DFT results

* Cd4 Cs1 P3 (space group No. 123), temperature: 300: PET-OMAD, anharmonic (SCPH), static frequency at 300 K (on a structure that the potential relaxed and DFT didn't) lowest static optical phonon frequency at Γ (SCPH, ML potential, 300 K) 38 cm⁻¹
* C2 Pb3 Sc4 Y3 (space group No. 139): r2SCAN calculated density 6.79 g/cm3, E_hull (compound itself excluded from the hull) 10 meV per atom, density of states at the Fermi level 0.42 per eV per atom
* Br6 Hg4 O5 Sb4 (space group No. 14): r2SCAN atomic volume 28.9 Å³ per atom
* Na6 O5 Sn1 (space group No. 107): HSE06 atomic volume 13.1 Å³ per atom
* Po1 Si1 Zr1 (space group No. 129): rev-vdW-DF2 density of states at the Fermi level 0.277 per eV per atom
* As4 K5 (space group No. 12): r2SCAN calculated density 2.84 g/cm3, E_hull (compound itself excluded from the hull) -12 meV per atom, atomisation energy per atom 2.33 eV per atom, density of states at the Fermi level 0.20 per eV per atom
* B1 Be1 W1 (space group No. 194): PBEsol magnetic moment per atom 0.00 Bohr magnetons per atom
* defect chalcopyrite CdAl₂S₄ (space group No. 82): r²SCAN, of the electrons alone, at long wavelengths optical refractive index 2.155, optical birefringence 0.029